Calculated properties

Ba₂CdIn₇ in P4̄m2, No. 115; r2SCAN (remark: doubtful); DOS near EF (about ±0.2 eV): 0.318 states/eV per atom